Simulation summary

According to r2SCAN+rVV10, a Pca2_1 ZrO2 (101) slab in vacuum (8 cation layers) (P along [001], double-sided H2O adsorption (1 per face) with 1 H⁺ removed at P+ and re-adsorbed at P−, all per 37 Å² cell) (remark: not checked against measurements) has a layer-resolved ECoN, cation layer 1 from the positive (P+) polar surface of 5.2, a layer-resolved ECoN, cation layer 2 from the positive (P+) polar surface of 6.7, a layer-resolved ECoN, cation layer 3 from the positive (P+) polar surface of 6.8, a layer-resolved ECoN, cation layer 4 from the positive (P+) polar surface of 6.7, a layer-resolved ECoN, cation layer 5 from the positive (P+) polar surface of 6.8 and a layer-resolved ECoN, cation layer 6 from the positive (P+) polar surface of 6.8.
According to r2SCAN+rVV10, a free-standing Hf0.5Zr0.5O2 slab (parent phase: monoclinic P21/c, orientation: (-101), cation layers: 10) (Hf and Zr ordered on alternating planes, unpassivated) (remark: not checked against measurements) has a cation layer 1 effective coordination number (layers numbered from the surface, mean of top and bottom) of 4.9, a cation layer 2 effective coordination number (layers numbered from the surface, mean of top and bottom) of 6.8, a cation layer 3 effective coordination number (layers numbered from the surface, mean of top and bottom) of 6.7, a cation layer 4 effective coordination number (layers numbered from the surface, mean of top and bottom) of 6.8 and a cation layer 5 effective coordination number (layers numbered from the surface, mean of top and bottom) of 6.8.
According to r2SCAN+rVV10, a freestanding HfO2 membrane with (011) faces and 7 cation layers, derived from the centrosymmetric Pbcn polymorph (orientation given in the axes of a 4.9 × 5.7 × 5.2 Å cell, both faces clean) (remark: not checked against measurements) has a cation layer 1 effective coordination number (layers numbered from the surface, mean of top and bottom) of 4.5, a cation layer 2 effective coordination number (layers numbered from the surface, mean of top and bottom) of 5.6, a cation layer 3 effective coordination number (layers numbered from the surface, mean of top and bottom) of 5.9 and a cation layer 4 effective coordination number (layers numbered from the surface, mean of top and bottom) of 5.8.